Calculated properties

Crystal & Symmetry & Case & Theory & Remark & Result \\
\hline
cubic Ti$_{6}$GaSi & Pm-3, #200 & - & DFT-LDA & - & DOS near E$_{F}$ (about ±0.2 eV) 1.347 states/eV per atom \\
monoclinic Ba$_{4}$PC & P2/m, #10 & - & BEEF-vdW & - & DOS near E$_{F}$ (about ±0.2 eV) 0.782 states/eV per atom \\
cubic WO$_{2}$ (tungsten(IV) oxide) & Fm-3m, #225 & - & r2SCAN+SOC & - & DOS near E$_{F}$ (about ±0.2 eV) 1.381 states/eV per atom \\
tetragonal Ti$_{5}$Ir$_{3}$ & P4/mmm, #123 & - & AM05 & - & DOS near E$_{F}$ (about ±0.2 eV) 0.678 states/eV per atom \\
MgLuZn & P-62m & - & DFT-LDA & - & DOS near E$_{F}$ (about ±0.2 eV) 0.676 states/eV per atom \\
orthorhombic TiAgB & Cmcm, #63 & +1.2% biaxial strain in the (100) plane & TM & - & DOS near E$_{F}$ (about ±0.2 eV) 0.424 states/eV per atom; elastic strain energy 2.733 meV atom⁻¹; average in-plane stress (σ$_{xx}$ + σ$_{yy}$)/2 (tensile > 0) 2.981 GPa \\
trigonal TiPt$_{2}$S$_{2}$Se$_{4}$ & P3m1, #156 & - & GFN1-xTB (tight binding) & doubtful: it relaxed to a cell whose proportions differ from the given one's by over 8% & DOS near E$_{F}$ (about ±0.2 eV) 1.161 states/eV per atom \\
tetragonal WCuAl$_{2}$ & P4/mmm, #123 & - & DFT (PBEsol) & - & DOS near E$_{F}$ (about ±0.2 eV) 0.670 states/eV per atom; average Fermi velocity 3.471 10⁵ m/s; polycrystalline shear modulus in the Voigt-Reuss-Hill approximation 74.30 GPa; Young's modulus E in the Hill approximation 194.6 GPa; single-crystal elastic constant C11 216.8 GPa; single-crystal elastic constant C12 147.2 GPa \\
monoclinic VNiSi & C2/m, #12 & on the lattice of TaNiSi & DFT (r2SCAN) & - & DOS near E$_{F}$ (about ±0.2 eV) 0.791 states/eV per atom; Drude plasma energy ħω_p averaged over directions 2.912 eV; direction-averaged ρλ 14.90 10⁻¹⁶ Ω m² \\
cubic NbRh$_{2}$ & Fd-3m, #227 & - & DFT (PBEsol) & - & DOS near E$_{F}$ (about ±0.2 eV) 1.438 states/eV per atom; polycrystalline shear modulus in the Voigt-Reuss-Hill approximation 113.8 GPa; Young's modulus E in the Hill approximation 298.1 GPa; single-crystal elastic constant C11 374.6 GPa; single-crystal elastic constant C12 205.4 GPa; single-crystal elastic constant C44 138.7 GPa \\
WPt2 & Immm & -1.5% uniaxial strain along [100] & DFT (PBEsol) & - & DOS near E$_{F}$ (about ±0.2 eV) 0.541 states/eV per atom; average Fermi velocity 5.864 10⁵ m/s; elastic strain energy 4.475 meV atom⁻¹; σ$_{uniaxial}$ (tensile > 0) -6.831 GPa \\
trigonal Y$_{2}$Zn$_{6}$In & P-3m1, #164 & - & DFT-LDA & - & DOS near E$_{F}$ (about ±0.2 eV) 0.592 states/eV per atom \\
rhombohedral LaFeAl$_{4}$Ge$_{2}$ & R-3m, #166 & - & HSE12 & - & DOS near E$_{F}$ (about ±0.2 eV) 0.244 states/eV per atom \\
rhombohedral BaTl$_{2}$As$_{2}$ & R-3m, #166 & - & MGGAC & - & DOS near E$_{F}$ (about ±0.2 eV) 0.014 states/eV per atom \\
hexagonal FeGa$_{2}$Si & P6$_{3}$/mmc, #194 & -3.6% biaxial strain in the (0001) plane & vdW-DF3-opt1 & - & DOS near E$_{F}$ (about ±0.2 eV) 0.459 states/eV per atom; elastic strain energy 40.91 meV atom⁻¹; average in-plane stress (σ$_{xx}$ + σ$_{yy}$)/2 (tensile > 0) -13.99 GPa \\
tetragonal Ta$_{3}$W$_{2}$Ru & P4/mmm, #123 & - & DFT-LDA & - & DOS near E$_{F}$ (about ±0.2 eV) 0.582 states/eV per atom \\
Ta2MoNi & P4/mmm & - & hybrid DFT (HSE06) & - & DOS near E$_{F}$ (about ±0.2 eV) 0.620 states/eV per atom; average Fermi velocity 3.981 10⁵ m/s; polycrystalline shear modulus in the Voigt-Reuss-Hill approximation 69.88 GPa; Young's modulus E in the Hill approximation 190.3 GPa; single-crystal elastic constant C11 378.7 GPa; single-crystal elastic constant C12 189.7 GPa \\
orthorhombic TiWPtAl$_{3}$ & Amm2, #38 & - & GAM & - & DOS near E$_{F}$ (about ±0.2 eV) 0.430 states/eV per atom \\
Na3CdF6 & R3 & - & hybrid DFT (HSE06) & doubtful: the average over energy may be far from the value at the Fermi level itself, and can even change the other way & DOS near E$_{F}$ (about ±0.2 eV) 0.938 states/eV per atom \\
orthorhombic Mo$_{4}$Cu$_{3}$Pt & Fmm2, #42 & - & v2-sregTM & - & DOS near E$_{F}$ (about ±0.2 eV) 0.681 states/eV per atom \\
tetragonal SrMgZn$_{5}$ & I-4m2, #119 & - & DFT (r2SCAN) & - & DOS near E$_{F}$ (about ±0.2 eV) 0.256 states/eV per atom \\
orthorhombic NbMo & Cmmm, #65 & - & r2SCAN+D3(BJ) & - & DOS near E$_{F}$ (about ±0.2 eV) 0.590 states/eV per atom; average Fermi velocity 7.918 10⁵ m/s; Drude plasma energy ħω_p averaged over directions 8.322 eV; direction-averaged ρλ 6.431 10⁻¹⁶ Ω m² \\
trigonal Ti$_{3}$S$_{4}$Se$_{2}$ & P3m1, #156 & - & r2SCAN+D3(BJ) & - & DOS near E$_{F}$ (about ±0.2 eV) 0.178 states/eV per atom \\
tetragonal IrO$_{2}$ (iridium(IV) oxide) & P4$_{2}$/mnm, #136 & +1% uniaxial strain along [110] & mBEEF & - & DOS near E$_{F}$ (about ±0.2 eV) 0.486 states/eV per atom; elastic strain energy 1.371 meV atom⁻¹; σ$_{uniaxial}$ (tensile > 0) 4.462 GPa \\